a-InGaZnO₄ (6.9 OH/nm²), surface Zn atom (bonded to 4 O; 1.0 Å below the adsorbate-free surface's top heavy atom; one of 2 alike) beside intact adsorbed SiF4, coverage 0.86 per nm² | r2SCAN ΔSCF on r2SCAN+rVV10 geometries (remark: its lab check passed, but had no case like this; one small patch, and a learned potential made the glass; the surface is metastable, as it has a lower form; its calibration, in a metal, may not carry over; a bond of the surface opens) | Zn 2p3/2 core ionization energy (relative to the vacuum level of the surface with no adsorbate, calibrated using one experimental peak): 1026.33 eV